DFT results

formula	theory	result
aluminum-doped 4H-SiC with a doping concentration of 10^16.5 cm⁻³, grown at 2175 °C and anion share 0.7	r²SCAN	log10 of the holes per cm³ 16.35; log10 of the compensating charge per cm³ 13.98; supersaturation -2.65 eV
phosphorus-doped ZnTe with a dopant concentration of 10^18.8 cm⁻³, grown at 1000 °C and anion share 0.3	HSE (33% exact exchange) defect energies in mass action	log10 of the holes per cm³ 18.80; log10 of the compensating charge per cm³ 15.98